When half-Heusler YNiBi is calculated with DFT (r2SCAN), the volume is 22.3 A^3/atom.
We ran MACE-MPA-0 (machine-learned potential) on CsAuCdTe2 (Cmme) and found that its bulk modulus B is 16 GPa.
We ran optB88-vdW on Ga2O3 (R3m) (-0.5% biaxial strain in the (0001) plane) and found that its energy relative to the unstrained structure is 0.745 meV/atom and its average of the two in-plane principal stresses (tension taken as positive) is -2.207 GPa.
We ran DFT-LDA on Cd2HgS2Te (P3m1) and found that its volume is 26.8 A^3/atom.
When MgZrIrCo (F-43m) (+3% (110) biaxial strain, out-of-plane dimension fixed) is calculated with DFT (r2SCAN), the mean nearest-neighbour distance is 2.744 angstrom, the shortest Zr–neighbor distance in the first coordination shell is 2.742 angstrom and the first-shell Zr bond distance (max.) is 2.804 angstrom.
We ran HSE06+D3(BJ) on orthorhombic black P (uniaxial [100] strain of -1.5%) and found that its energy relative to the unstrained structure is 2.271 meV/atom and its longitudinal stress in uniaxial tension (+) or compression (−) is -2.779 GPa.
When Pd5Au2Cu (I4/mmm) is calculated with SevenNet-0 (machine-learned potential) (remark: without LO-TO splitting), the maximum zone-center phonon frequency (no LO-TO splitting) is 183 cm-1.
We ran DFT (r2SCAN) on ScIr2Ga (Fm-3m) and found that its a-axis length is 6.214 angstrom, its theoretical density is 13.82 g/cm3, its mean nearest-neighbour distance is 2.691 angstrom, its shortest Ir–neighbor distance in the first coordination shell is 2.691 angstrom and its first-shell Ir bond distance (max.) is 2.691 angstrom.
When CaMg2H6 (P4/mmm) (+0.8% biaxial strain in the (110) plane) is calculated with r2SCAN+D3(BJ)-ATM, the volume is 11.7 A^3/atom.
We ran DFT-LDA on CrB-type YSi ((100) in-plane biaxial strain of +3%) and found that its volume is 21.3 A^3/atom.
We ran hybrid DFT (HSE06) on LaCuSn (P63mc) (remark: doubtful) and found that its theoretical band gap is 0.00 eV.
When rock-salt LiCl (Fm-3m) is calculated with DFT (PBEsol), the bulk modulus B is 35 GPa. Experimentally, LiCl (Fm-3m) has a bulk modulus of 31.9 GPa (piston volume).
We ran B1WC on Rb2I2BrCl (Cm) and found that its theoretical band gap is 3.00 eV.
We ran MACE-MPA-0 (machine-learned potential) on InBPSb (R3m) and found that its Voigt–Reuss–Hill shear modulus is 8.62 GPa, its E_Hill is 23.84 GPa, its single-crystal elastic constant C11 is 58.24 GPa, its single-crystal elastic constant C12 is 18.44 GPa, its single-crystal elastic constant C13 is 23.50 GPa and its single-crystal elastic constant C33 is 58.31 GPa.
We ran MACE-MPA-0 (machine-learned potential) on MoCr7 (I4/mmm) (+2% (001) biaxial strain, out-of-plane dimension fixed) and found that its energy relative to the unstrained structure is 17.69 meV/atom and its average of the two in-plane principal stresses (tension taken as positive) is 10.95 GPa.
We ran DFT (PBEsol) on HfZrRu2P2 (P-4m2) (remark: without LO-TO splitting) and found that its maximum zone-center phonon frequency (no LO-TO splitting) is 271 cm-1.